HSE06 gives GeSe$_4$Sn$_2$ [C2/m, monoclinic] a calculated energy gap of 0.00 eV.
HSE06 gives CoNi3Pt4Se16 [P1] a calculated energy gap of 0.00 eV.
LDA predicts that Ba$_3$Cu$_2$Si$_4$ (110) [C2/m, monoclinic] (7.7 Å thick) has a calculated energy gap of 0.00 eV.
HSE06 gives a (0001) film of Sc4Ir2Si (about 15 Å thick (on the ordered crystal's own axes), with Ti for the outermost Sc) a calculated energy gap of 0.00 eV.